Computed values

Q: What does PET-MAD-S 1.6 (machine-learned potential) give for Cs4Rb4ZnHgBi4 (space group C2/m)?
A: The arithmetic mean of the Voigt and Reuss shear moduli is 3.76 GPa, the Hill-averaged Young's modulus is 9.91 GPa, the ω_max(Γ) of the simulation cell is 259.2 cm⁻¹, the mixing energy relative to Cs2Rb2HgBi2 and Cs2Rb2ZnBi2 in the R-3m structure is 0.589 meV/atom, the ν_H is 0.319 and the polycrystalline longitudinal elastic wave velocity v_l is 1.815 km s⁻¹.

Q: What does vdW-DF-cx give for ZrNiCuAl(110) (space group F-43m, #216) (8.6 Å slab)?
A: The density of states within about 0.2 eV of the Fermi energy is 0.662 states/eV per atom.

Task: estimate the DFT-LDA result for CaMgYZn(110) (space group P4mm, #99) (5.0 Å slab).
Answer: density of states within about 0.2 eV of the Fermi energy 0.836 states/eV per atom

Task: estimate the DFT (PBEsol) result for SrLaIr2Ga2(11-20) (space group P-3m1, #164) (6.4 Å slab).
Answer: density of states within about 0.2 eV of the Fermi energy 0.535 states/eV per atom

Q: What does HSE06 hybrid DFT give for Ni5Sn(100) (space group Cmmm, #65) (7.3 Å slab) (remark: doubtful: it includes the strain energy of another functional's geometry)?
A: The surface energy γ is 1.5 J/m².

Q: What does DFT (PBEsol) give for Au6Ag5Ge (space group C2/m)?
A: The E_form is 0.0 eV per atom.

Task: estimate the HSE06 hybrid DFT result for the (110) surface of NbV2Mo (space group P4/mmm) (6.5 Å film).
Answer: electron work function 4.8 eV

Task: estimate the r2SCAN meta-GGA result for WInO4 (space group P21/c, #14).
Answer: E_form -2.0 eV per atom

Q: What does B3LYP give for Ge3Bi10Se2Te21 (space group P3, #143) (near configuration) (remark: doubtful: it includes the strain energy of another functional's geometry)?
A: The pair binding energy (negative = bound) is -0.246 eV.

Q: What does r2SCAN meta-GGA give for substitutional Cl on the O site (site 3 of 6) in Ca7CuPt2O12 (space group C2, #5) (sublattice concentration 1/24)?
A: The computed largest gap near E_F is 0.818 eV and the computed HOMO-LUMO energy gap ΔE_HL is 0.489 eV.

Task: estimate the TM result for a (311) film of Li2O (about 14 Å thick).
Answer: IP 4.3 eV

Task: estimate the r2SCAN+rVV10 result for the (110) surface of Rb3CoH6 (space group Fm-3m) (11.9 Å film).
Answer: conduction band minimum below the vacuum level 1.2 eV